Simulation summary

compound  symmetry  case  functional  remark  result
one Sr atom on free-standing monolayer 1H-MoS2 with one S vacancy in the upper face  -  -  HSE06+rVV10 on r2SCAN+rVV10 geometries  the same calculation in r2SCAN+rVV10 missed its lab check; an electronic state is unsure  relative energy of the permeation transition state (reference: isolated atom) 4.27 eV; E_TS for penetration vs. adatom on the pristine sheet 5.91 eV
CH3CC* dissociation into CH3C* and C* on the Al-terminated γ-TiAl(110) surface  -  -  rev-vdW-DF2  -  stretched C–C distance of the dissociating bond in the transition state 2.10 Å; transition-state imaginary-mode wavenumber with immobile slab atoms, sign dropped 410 cm^-1; net adsorbate charge at the transition state from Bader analysis -3.27 e; change in forward activation energy on including zero-point energy -0.07 eV
F adsorbed on clean Cu(111), coverage 1.5 nm⁻²  -  removal of one surface atom as Cu(g), lateral cell area of 0.66 nm²  rev-vdW-DF2//r2SCAN+rVV10  not checked against measurements; an upper bound  E_rem, lowest value among the sites found, any ligands sourced from the surface 4.13 eV
CNH2* → NH2* + C* on Si-terminated NiSi2(111)  -  -  rev-vdW-DF2  this method missed its lab check  forward barrier E_a,fwd, referenced to the adsorbed reactant 0.95 eV
rock-salt MgO with 4 Be for Mg in 16 formula units  -  one quasi-random cell, (001) film clamped to the lattice of NbN, space group P1  r2SCAN+rVV10  not checked against measurements; the rock-salt cell is far from its ideal form  ΔE_strain relative to the unstrained structure 66.2 meV per formula unit; average in-plane stress (tensile positive) 3.4 GPa; biaxial strain ε (ε > 0 for tension) 5.99 %
ZnTe  F-43m  1/2[110](001) slip, slip between atomic layers separated by 1.53 Å  HSE06 on r2SCAN geometries  not checked against measurements  unstable stacking fault energy γ_usf with relaxation only normal to the slip plane 1477 mJ/m²
Hf site occupied by La in a stack of amorphous HfO2 between two Ti3AlC(001) contacts  -  N = 7.2×10¹³ cm⁻², 2.7 Å from the electrode's outermost plane at interface 1, site with 1 Al and 5 O bonds  HSE06 hybrid DFT  one site in one model; run without spin  Bader electrons gained by the electrode from the defect -0.15; Q_Bader(La) 2.04 e
beta-Si3N4  P63/m  O on N's site next to P on Si's site, charge -1, spin 1/2, on the N site with 3 Si at a mean 1.73 Å, about C1 symmetry  PBEsol on HSE06 geometries  this charge is never the stable one  total spin population on the N atoms 0.34 electrons; total spin population on the O atoms 0.00 electrons; total spin population on the P atoms 0.53 electrons; total spin population on the Si atoms 0.13 electrons
bare Ru(0001)  -  reaction Ru(tmm)(CO)3 → Ru(tmm)(CO)2* + CO* (Ru(tmm)(CO)3 = tricarbonyl(trimethylenemethane)ruthenium) at a full inhibitor layer of ethanol (bound by EtOH → C2H5O* + ½ H2; 5.7 per nm²), less one molecule per cell,, 1.57 nm² cell, gas at 10 Pa  transition-state theory on optB88-vdW//r2SCAN+rVV10  not checked against measurements; from a constrained structure, not a true saddle; the inhibitors move aside, over an unknown barrier; the rate leaves out the wait in a deeper state, so may be far too fast; the top may be a constrained point on the way into the layer; with estimated vibrations  base-10 logarithm of the unimolecular rate constant from the adsorbed state in s⁻¹ at 250 °C 6.1
the gas-phase reaction SeH(NEt2) → SeH(NHEt) + C2H4  -  -  ωB97M(2)//PBE0-D3(BJ)  not checked against measurements  ΔrH(298 K) 85.7 kJ/mol
gas-phase dissociative ionization e⁻ + Ni(MeCp) → Ni + MeCp⁺ + 2 e⁻  -  -  r2SCAN-D4//ωB97X-D3(BJ)  not checked against measurements; an electronic state is unsure; a ground state's spin is unsure  0 K thermochemical threshold energy 10.46 eV
fourth intermediate in the aqueous cleavage of the Si-N bond of Si(NH2)2F-NHSiH3 (a cluster model of silicon nitride) by water  -  3 further explicit waters, in pure water, associative path; at this point: adduct  B3LYP-D4/C-PCM  -  Si(central)–N(leaving) bond length 1.997 Å; Si–O bond distance (new bond) 1.599 Å; angle between the newly formed bond and the leaving-group bond 93 °